{"formula": "triclinic Na2Li2HfO4", "sg": "P-1", "xc": "r2SCAN", "volume [Å³/atom]": 12}
{"formula": "orthorhombic ordered CaPb2Se1.5S1.5", "sg": "Pmmm", "xc": "HSE06", "volume [Å³/atom]": 27}
{"formula": "cubic IrIn2", "sg": "Fm-3m", "xc": "r2SCAN", "volume [Å³/atom]": 21}
{"formula": "monoclinic La5YSb6", "sg": "C2/m", "xc": "PBEsol", "volume [Å³/atom]": 33}
{"formula": "monoclinic ordered GaSe0.75S0.25", "sg": "Cm", "xc": "PET-OMat-S+D3(BJ) (machine-learned potential)", "volume [Å³/atom]": 24}
{"formula": "tetragonal Pd4CoNi3Ge4", "sg": "I-42m", "xc": "SevenNet-l3i5 (machine-learned potential)", "volume [Å³/atom]": 14}
{"formula": "monoclinic Sr4YPt4", "sg": "C2/m", "xc": "PBEsol", "volume [Å³/atom]": 27}
{"formula": "Li3OsO4", "sg": "C2/m", "xc": "r2SCAN", "remark": "not the ground state", "volume [Å³/atom]": 9}
{"formula": "tetragonal Mg3PtAu2", "sg": "P4/mmm", "xc": "PET-OMAD-S (machine-learned potential)", "volume [Å³/atom]": 17}
{"formula": "IrInO4", "sg": "I41md", "xc": "MACE-MPA-0 (machine-learned potential)", "volume [Å³/atom]": 12}
{"formula": "monoclinic Sc2MnCo2Al", "sg": "C2/m", "xc": "PET-OMat-S (machine-learned potential)", "volume [Å³/atom]": 15}
{"formula": "monoclinic Hg3S2Te", "sg": "Cc", "xc": "PBEsol", "volume [Å³/atom]": 28}
{"formula": "cubic MnRu2As", "sg": "Fm-3m", "xc": "PET-OMat-S (machine-learned potential)", "volume [Å³/atom]": 14}
{"formula": "rhombohedral K2InTiCl6", "sg": "R-3", "xc": "PBEsol", "volume [Å³/atom]": 29}
{"formula": "cubic SrTl3", "sg": "Pm-3m", "xc": "r2SCAN+SOC", "volume [Å³/atom]": 30}
{"formula": "monoclinic ordered Mg0.5Zn0.5S0.5Se0.5", "sg": "Pm", "xc": "HSE06", "volume [Å³/atom]": 23}
{"formula": "orthorhombic CdHg2S3", "sg": "Cmc21", "xc": "Stillinger-Weber (force field)", "volume [Å³/atom]": 25}
{"formula": "orthorhombic ordered In0.2Al0.8Sb", "sg": "Imm2", "xc": "PBEsol", "volume [Å³/atom]": 30}
{"formula": "tetragonal TlIO4", "sg": "I41/a", "xc": "PBEsol", "volume [Å³/atom]": 18}
{"formula": "Cu2AgAuGa4O8", "sg": "C2/m", "xc": "r2SCAN", "volume [Å³/atom]": 11}
{"formula": "LiTlSe2", "sg": "I-42d", "xc": "HSE06", "volume [Å³/atom]": 27}
{"formula": "tetragonal MgCuP", "sg": "P4/nmm", "xc": "PET-MAD-S 1.6 (machine-learned potential)", "volume [Å³/atom]": 15}
{"formula": "orthorhombic Cu2CdSiS2Se2", "sg": "Fmm2", "xc": "r2SCAN", "volume [Å³/atom]": 21}
{"formula": "hexagonal ordered Cs0.5Rb0.5LaO2", "sg": "P-6m2", "xc": "r2SCAN", "volume [Å³/atom]": 20}